formula; space group; case; theory; remark; result
Cl-terminated Si0.5Ge0.5(100)-(2×1) (one Cl per dimer atom); -; "O atom (bonded to Ru, and to Si of the surface; one of 2 alike) of intact adsorbed RuO4, coverage 0.82 per nm²"; r²SCAN ΔSCF on r²SCAN+rVV10 geometries; "not checked against measurements; one random arrangement of the alloy; at best metastable, as a reacted form is lower; a bond of the surface opens; less sure, as electrons probably drifted into a level that the hole pulls down"; "O 1s binding energy shift relative to O bonded to Ru in gas-phase RuO4 -2.74 eV; final-state relaxation contribution to the O 1s chemical shift from oxygen bonded to ruthenium in the free RuO4 molecule -1.81 eV"
monoclinic HfO2(010) between Pt(111) electrodes; -; "O atom (bonded to 3 Hf at 1.99 to 2.16 Å; 2.7 Å from the defect's centre; 4.4 Å into the monoclinic HfO2(010) from the electrode's outer plane) at H on O's site (1.7 Å into the monoclinic HfO2(010) from the electrode's outer plane) in a stack"; LAK ΔSCF on r²SCAN geometries; "atoms' shifts narrowly missed their lab check; one small model of the interface"; O 1s core-level shift (CLS) referenced to the same atom in the defect-free cell 0.34 eV
amorphous HfO2 on an amorphous SiO2 substrate; -; "O atom (bonded to 3 Hf at 2.01 to 2.22 Å; 2.3 Å from the defect's centre; 2.3 Å into the amorphous HfO2 from the interface) at an O vacancy with added H (charge -1; 1.5 Å into the amorphous HfO2 from the interface) in a stack"; HSE06 ΔSCF; "atoms' shifts narrowly missed their lab check; one small model of the interface"; O 1s core-level shift (CLS) referenced to the same atom in the defect-free cell 0.26 eV
a-InGaZnO (In:Ga:Zn = 3:1:2); -; "hydroxyl's O at interstitial H (charge -1; with two electrons trapped on metals)"; HSE06 ΔSCF on r²SCAN geometries; "a learned potential made the glass; without the cell's charged background, about 0.2 eV higher per unit of positive charge; most sites may ionize in a larger cell; some sites aren't minima in HSE06; some sites include a lasting rearrangement of the glass; most sites are probably less stable than at charge +1"; "mean shift in O 1s core-electron binding energy (ΔCEBE) across 28 sites, measured from the oxygen average in the defect-free film 1.28 eV; O 1s chemical shift with respect to the average O 1s binding energy in the defect-free film, lowest of 28 sites 0.37 eV; maximum ΔEB(O 1s) over 28 sites, referenced to the mean for O in the defect-free film 2.40 eV; mean core-level binding-energy shift ΔEB of O 1s (8 sites bonded to 2 In and 1 Zn, zero at the O average of the defect-free film) 1.37 eV; mean core-level binding-energy shift ΔEB of O 1s (5 sites bonded to 1 In and 1 Ga, zero at the O average of the defect-free film) 1.45 eV; O 1s XPS binding-energy shift from the element's average in the defect-free film (mean over the 3 sites with a bonding environment of 1 In, 1 Ga and 1 Zn) 1.92 eV"
amorphous In-Ga-Zn oxide (In:Ga:Zn = 2:1:1); -; "O atom (neighbours In at 2.05 Å (which has 5 O), In at 2.09 Å (6 O), In at 2.19 Å (6 O); 2.94 Å from the defect) at an O vacancy (charge 0; the missing O was bonded to 1 In, 2 Ga and 1 Zn; nearest metals Ga at 1.6 Å, Ga at 1.6 Å, In at 2.2 Å, Zn at 2.4 Å and In at 3.7 Å)"; LAK ΔSCF on r²SCAN geometries; "not checked against measurements; a learned potential made the glass"; O 1s core-level binding energy shift relative to the O average in the defect-free film -0.10 eV
Mo(110)–amorphous SiO2–Mo(110) junction with O added at an areal density of 1.8 nm⁻²; -; "O atom (bonded to 2 Si at 1.64 to 1.66 Å with an angle of 123°; 2.8 Å from the defect's centre; 3.2 Å into the amorphous SiO2 from the electrode's outer plane) at N on O's site (1.5 Å outside the electrode's outer plane) in a stack"; PBEsol ΔSCF on r²SCAN geometries; "atoms' shifts narrowly missed their lab check; one small model of the interface; the stack has a lower, rebuilt form; the shift's zero is unsure by a few tenths of an eV"; "O 1s core-level shift relative to the mean binding energy 3 to 5.5 Å from the metal in defect-free amorphous SiO2 -0.50 eV; initial-state part of the O 1s XPS chemical shift, measured from the mean line position 3–5.5 Å away from the metal in amorphous SiO2 with the defect absent 0.19 eV; O 1s final-state shift relative to the mean line of defect-free amorphous SiO2 between 3 and 5.5 Å from the metal -0.69 eV"
amorphous Al2O3 on an amorphous InGaZn4O7 substrate; -; "O atom (bonded to 3 Al at 1.77 to 1.79 Å; 1.7 Å from the defect's centre; 3.7 Å into the amorphous Al2O3 from the interface) at an O vacancy with added H (charge +3; 3.7 Å into the amorphous Al2O3 from the interface) in a stack"; HSE06 ΔSCF; "atoms' shifts narrowly missed their lab check; one small model of the interface; includes a wider rearrangement of the stack; atoms move off their sites; the passivant doesn't stay bonded at the defect; a lower structure may be missing"; O 1s core-electron binding energy shift (ΔCEBE), zeroed at the interior average of the amorphous Al2O3 film without the defect 1.64 eV
HfZrO4; Pc; La on Hf's site next to interstitial H, polar orthorhombic phase, Hf and Zr in alternate (001) planes, charge 0, atom: O with 2 Zr at 2.13 to 2.23 Å, 1 Hf at 2.17 Å and 1 La at 2.45 Å, 2.4 Å from the defect; r²SCAN ΔSCF; such values missed their lab check; "O 1s core-level shift relative to the same site in the perfect crystal -0.33 eV; O 1s XPS chemical shift vs. the mean of all oxygen sites in the defect-free crystal -0.10 eV; O 1s BE shift due to initial-state effects, relative to the same lattice site in the pristine bulk -0.26 eV; final-state relaxation contribution to the O 1s BE shift from the perfect-lattice value at the same site -0.07 eV"